DFT results

transition-state theory on rev-vdW-DF2//r2SCAN+rVV10 predicts that the reaction GaCl(g) + H* → GaHCl* (insertion in a surface bond) at a surface N atom on H-covered AlN(000-1) (one top atom in four left bare, the rest capped with H, 1.00 nm² cell) (remark: not checked against measurements) has a common logarithm of the reaction rate in s⁻¹ per open site under 1 Torr of reactant gas at 1100 °C of 1.3, a common logarithm of the reaction rate in s⁻¹ per open site under 1 Torr of reactant gas at 1350 °C of 1.6, a common logarithm of the reaction rate in s⁻¹ per open site under 1 Torr of reactant gas at 1600 °C of 1.8, a log10(k$_{f}$/s⁻¹) at 1100 °C starting from the adsorbed pre-reaction complex of 7.0, a log10(k$_{f}$/s⁻¹) at 1350 °C starting from the adsorbed pre-reaction complex of 7.9 and a log10(k$_{f}$/s⁻¹) at 1600 °C starting from the adsorbed pre-reaction complex of 8.6.
r2SCAN+rVV10//rev-vdW-DF2 gives the reaction Ru(hfac)2(CO)2(g) + BH3(g) → Ru(s) + BH2OC(CF3)(CHC(CF3)(O))(g) + Hhfac(g) + 2 CO(g) (Hhfac: hexafluoroacetylacetone (enol), hfac: hexafluoroacetylacetonate) (remark: this method missed its lab check, putting depositions too far uphill) a reaction energy without zero-point or thermal corrections of 0.66 eV, a Gibbs free energy of reaction at 200 °C and 1 bar partial pressure of each gas of -1.04 eV, a Gibbs free energy of reaction at 300 °C and 1 bar partial pressure of each gas of -1.38 eV and a Gibbs free energy of reaction at 400 °C and 1 bar partial pressure of each gas of -1.71 eV.
r2SCAN+rVV10 predicts that the reaction Ta(NMe2)5 → Ta(NMe2)4* + NMe2* (dissociative adsorption) on monoclinic-phase HfO$_{2}$(-111) with no adsorbates (slab model with a 1.31 nm² lateral cell) has a Bader charge of reacting Hf (TS) of 2.71 e, a Bader charge of reacting O (TS) of -1.34 e, a Bader charge of reacting Ta (TS) of 2.76 e and a Bader charge of reacting N (TS) of -1.22 e.
DFT (r2SCAN) predicts that tetragonal TaAl$_{3}$ intermetallic (I4/mmm) (D0₂₂ lattice compressed along [001] under uniaxial stress, transverse and shear stresses relaxed) has a shortest interatomic distance d(Ta–Al) at the highest stress for pairs that were neighbours before straining of 2.71 Å, a d$_{max}$(Ta–Al) at peak stress over pairs that are neighbors at zero strain of 2.84 Å, a minimum Al–Al distance at maximum stress among atoms that are neighbors in the unstrained crystal of 2.71 Å and a longest Al–Al bond length at peak stress (bonds as defined in the unstrained crystal) of 2.84 Å.
r2SCAN-D4/SMD//B3LYP-D4 with 12 explicit outer waters gives the aqueous equilibrium [Ce(H3SiO4)(H2O)7]³⁺ ⇌ [Ce(H3SiO4)(OH)(H2O)6]²⁺ + H⁺ (ligand, in any protonation state: silicate) (remark: the same calculation in ωB97M-V/SMD missed its lab check; the method's mean absolute error on like measurements is 2.6 log units) an acidity constant pK_a at 25 °C of -1.8.
r2SCAN on HSE06 geometries gives a substitutional Si impurity at the Zr site next to a substitutional Si impurity at the Zr site (Si$_{\mathrm{Zr}}$–Si$_{\mathrm{Zr}}$) in baddeleyite (ZrO$_{2}$) (charge -1, spin 1/2, about C1 symmetry, nucleus: Zr with 7 O at 2.02 to 2.29 Å, 3.26 Å from the atom with the most spin) (remark: not checked against measurements; this charge is never the stable one) a ⁹¹Zr quadrupole coupling constant C$_{Q}$ of 23.2 MHz.
r2SCAN+rVV10 predicts that the etch step (*Ge)SiBr3 + H2O(g) → *GeH + SiBr3(OH)(g) (H2O breaking the last Si-Ge back bond) on Ge(111) surface with each topmost Ge atom bonded to one H atom (simulation box with 1.25 nm² in-plane area) has an equilibrium length of the product's new Ge-H bond of 1.54 Å.
DFT-PBEsol predicts that Cr at the Ru(0001)/TiN(111) coincidence interface with N-terminated TiN (interfacial solute density of one atom per 1.01 nm², 16:13 surface cells in coincidence at 13.9°, TiN side strained by 0.3% and 0.3%) (remark: the same calculation in r2SCAN missed its lab check; an idealized interface, with no sites tried inside the TiN) has a Rice-Wang change in work of separation per solute atom, solute on the Ru fracture surface (negative if embrittling) of 0.48 eV.